DFT results

Compound, Symmetry, Functional, Magnetic moment per atom [Bohr magnetons per atom]
ReRb3O5, P2_12_12_1, r²SCAN0, 0.00